Calculated properties

MoCl5 adsorbed on a full inhibitor layer of (dimethylamino)trimethylsilane (bound by SiMe3(NMe2) → SiC3H9* + C2H6N*; 0.7 per nm²) on dried amorphous SiO2 surface exposing strained Si sites (free OH density 1.4 nm⁻²) (1.45 nm² surface unit cell) was studied in r²SCAN+rVV10 (remark: not checked against measurements; one patch of a glass that a learned potential made; the slab has a lower form), where its molecular adsorption energy (negative if bound) equals -0.88 eV.

Trichloro(cyclopentadienyl)hafnium adsorbed on a full inhibitor layer of acetylacetone (enol) (bound by Hacac + NH2* → C5H7O2* + NH3; 3.4 per nm²) on amorphous Si3N4 with 4.3 NH2 and 4.3 NH per nm² (1.16 nm² cell) was studied in optB88-vdW//r²SCAN+rVV10 (remark: not checked against measurements; one patch of a glass that a learned potential made; the slab has a lower form), where its molecular adsorption energy (negative if bound) equals -1.23 eV.

Tetrakis(dimethylamido)hafnium adsorbed on a full inhibitor layer of isopropanol (bound by iPrOH → C3H7O* + ½ H2; 3.8 per nm²) on pristine Ru(0001) (1.57 nm² surface unit cell) was studied in r²SCAN+rVV10 (remark: not checked against measurements), where its molecular adsorption energy (negative if bound) equals -0.64 eV.

Within rev-vdW-DF2//r²SCAN+rVV10, HfCl4 adsorbed on a full inhibitor layer of 1-hexyne (bound by BuCCH → C6H9* + ½ H2; 5.4 per nm²) on pristine W(110) (1.48 nm² surface unit cell) (remark: not checked against measurements) is found to have a molecular adsorption energy (negative if bound) of -0.37 eV.

Tetrakis(dimethylamido)hafnium adsorbed on O-terminated TiN(111) with 1 ML O on the sites of the next N layer and H on 1/3 of the O atoms (0.93 nm² surface unit cell) was studied in RPBE//r²SCAN+rVV10 (remark: not checked against measurements; a lower, reacted state exists), where its molecular adsorption energy (negative if bound) equals 0.26 eV.

W(CO)6 adsorbed on a full inhibitor layer of (dimethylamino)trimethylsilane (bound by SiMe3(NMe2) + H* → SiC3H9* + C2H7N; 2.7 per nm²), less one molecule per cell, on a-Al2O3 slab with 7.2 surface OH per nm² (1.11 nm² surface unit cell) was studied in ωB97M-V//r²SCAN+rVV10 (remark: not checked against measurements; one patch of a glass that a learned potential made; the slab has a lower form), where its molecular adsorption energy (negative if bound) equals -0.77 eV.

Within optB88-vdW//r²SCAN+rVV10, Mo(C6H6)2 adsorbed on a full inhibitor layer of acetylacetone (enol) (bound by Hacac → C5H7O2* + ½ H2; 3.3 per nm²), less one molecule per cell, on pristine Mo(110) (1.54 nm² surface unit cell) (remark: not checked against measurements; a structure isn't fully relaxed) is found to have a molecular adsorption energy (negative if bound) of -0.93 eV.

Tetrakis(dimethylamido)hafnium adsorbed on a full inhibitor layer of trimethoxy(propyl)silane (bound by Si(nPr)(OMe)3 + H* → SiC5H13O2* + CH4O; 2.5 per nm²), less one molecule per cell, on a-HfO2 slab with 6.7 surface OH per nm² (1.19 nm² surface unit cell) was studied in r²SCAN+rVV10 (remark: not checked against measurements; one patch of a glass that a learned potential made), where its molecular adsorption energy (negative if bound) equals -0.93 eV.

RuO4 adsorbed on silicon (100) surface, 2×1 dimer reconstruction, with one hydrogen atom on each dimer atom (1.18 nm² surface unit cell) was studied in rev-vdW-DF2//r²SCAN+rVV10 (remark: not checked against measurements; a lower, reacted state exists; an electron probably moves on adsorption), where its molecular adsorption energy (negative if bound) equals -0.33 eV.

Bis(2,4-dimethylpentadienyl)ruthenium adsorbed on hydroxylated monoclinic ZrO2(-111), with 4.5 bridging OH per nm² (1.33 nm² cell) was studied in HSE06-D3(BJ)//r²SCAN+rVV10 (remark: not checked against measurements), where its molecular adsorption energy (negative if bound) equals -1.32 eV.

RuO4 adsorbed on bare C54-TiSi2(001) (1.57 nm² cell) was studied in r²SCAN+rVV10 (remark: not checked against measurements; includes a rearrangement of the surface; the adsorbed molecule has a nearly broken bond; the slab has a lower form), where its molecular adsorption energy (negative if bound) equals -7.48 eV.

MoO2Cl2 adsorbed on bare Cu(111) (0.88 nm² cell) was studied in rev-vdW-DF2//r²SCAN+rVV10 (remark: this method missed its lab check on desorption), where its molecular adsorption energy (negative if bound) equals -0.88 eV.